DFT results

Compound & System & Theory & Remark & O 1s core-level binding energy (CLBE, from the surface's pre-adsorption vacuum level, aligned to one measured peak) [eV] & XPS chemical shift of O 1s from the substrate component [eV] \\
\hline
(101) surface of α-cristobalite SiO2 with a single-silanol density of 4.9 nm⁻² & surface O atom (bonded to Si, and to Hf of the adsorbate; 0.4 Å below the adsorbate-free surface's top heavy atom) beside the adsorbed product of the step Hf-O-H* + ZrCl4 → Hf-O-ZrCl3* + HCl (earlier: HfCl4 binds at O-H and loses Cl as HCl, then H2O replaces the grafted group's Cl with OH, releasing HCl (three times)), surface coverage 0.61 nm⁻² & HSE06 ΔSCF on r2SCAN+rVV10 geometries & its lab check passed, but had no case like this; the product may have lower forms & 537.37 & -0.58 \\